{"formula": "N on O's site near the interface of amorphous Al2O3 on amorphous In3GaZn2O8", "case": "6.9 Å into the amorphous In3GaZn2O8 from interface 1", "xc": "HISS", "remark": "one site in one model; shallow levels aren't counted; includes a wider rearrangement of the stack; a more oxidized form may be more stable", "stable charge state q at E_F = E_V (amorphous In3GaZn2O8) [e]": 5, "equilibrium charge state at E_F = E_C in a-In3GaZn2O8 [e]": -1}